β-Si3N4(0001) with OH and NH coverages of 6.0 and 6.0 nm⁻², etch step (*N)SiF3 + H2O(g) → *NH + SiF3(OH)(g) (H2O breaking the last Si-N back bond; once the site has reacted with 2 HF), 1.50 nm² cell
functional: HSE06-D3(BJ)//r2SCAN+rVV10
remark: not checked against measurements; the surface is metastable, as it has a lower form
initial-state adsorption energy E_ad (negative for binding): -0.56 eV
relative energy of the separated products (separated reactants = 0): -0.33 eV
relative energy of the adsorbed product state (separated reactants = 0): -1.10 eV
desorption energy of the gas-phase product: 0.77 eV

hydrogen-terminated silicon (111) with one Si-H bond per top-layer atom, etch step (*Si)3Si• + SF4(g) → (*Si)3SiF + SF3(g) (the dangling bond taking F from SF4), 1.15 nm² cell
functional: RPBE//r2SCAN+rVV10
remark: not checked against measurements
initial-state adsorption energy E_ad (negative for binding): 0.13 eV
relative energy of the adsorbed product state (separated reactants = 0): -1.68 eV

amorphous HfO2 with 6.7 OH/nm², reaction O-H* + AlEt3 → O-AlEt2* + C2H6 (first ligand exchange), 1.19 nm² cell
functional: ωB97M-V//r2SCAN+rVV10
remark: not checked against measurements; one patch of a glass that a learned potential made
pre-reaction adsorption energy, negative when bound: -2.00 eV
reaction energy after desorption of the gaseous product, relative to the separated reactants: -3.23 eV
E(separated products, best site found) − E(separated reactants): -3.52 eV
energy change from separated reactants to products still adsorbed on the surface: -3.57 eV
desorption energy of the gaseous product: 0.35 eV

(01-12)-oriented InF3 surface, ligand transfer F* + Si(CH3)4 → CH3* + SiF(CH3)3, which hands CH3 to a top In atom (originally bonded to 6 F), 1.17 nm² cell
functional: ωB97M-V//r2SCAN+rVV10
remark: not checked against measurements
binding energy of the reactant on the surface before reaction (negative if bound): -0.41 eV
ΔE_r from isolated reactants to desorbed products: -0.03 eV
reaction energy with products still adsorbed, relative to the separated reactants: -1.06 eV
product desorption energy: 1.03 eV

clean GaN(10-10) surface, reaction Al(CH3)3(g) → Al(CH3)2* + CH3* (dissociative adsorption; Al(CH3)2 goes to the N atom and CH3 to the Ga atom) at two top atoms that surface each other across a trough (bare Ga and bare N), 1.32 nm² cell
functional: r2SCAN+rVV10
remark: not checked against measurements
pre-reaction adsorption energy, negative when bound: -2.13 eV
reaction energy relative to the separated reactants: -2.45 eV

otherwise H-terminated Si0.75Ge0.25(001)-(2×1), coherently strained to Si (−1.0% strain), reaction SiH2Cl2(g) → SiH2Cl* + Cl* (dissociative adsorption) at the two atoms of one dimer (bare Ge and bare Ge), 2.36 nm² cell
functional: HSE06-D3(BJ)//r2SCAN+rVV10
remark: not checked against measurements; one random arrangement of the alloy
pre-reaction adsorption energy, negative when bound: -0.53 eV
reaction energy relative to the separated reactants: -1.83 eV

otherwise hydrogen-covered silicon (001)-(2×1) surface, reaction Ga(CH3)3(g) → Ga(CH3)2* + CH3* (dissociative adsorption; Ga(CH3)2 goes to the Ge atom and CH3 to the Si atom) at neighbouring atoms of two dimers in one row (bare Si and bare Ge), 2.36 nm² cell
functional: HSE06-D3(BJ)//r2SCAN+rVV10
remark: not checked against measurements
pre-reaction adsorption energy, negative when bound: -0.87 eV
reaction energy relative to the separated reactants: -3.01 eV

(10-14)-oriented NiCl2 surface, ligand transfer Cl* + Si(CH3)3(NMe2) → NMe2* + SiCl(CH3)3, which hands NMe2 to a top Ni atom (originally bonded to 5 Cl), 1.44 nm² cell
functional: HSE06-D3(BJ)//r2SCAN+rVV10
remark: not checked against measurements
binding energy of the reactant on the surface before reaction (negative if bound): -1.12 eV
ΔE_r from isolated reactants to desorbed products: 0.01 eV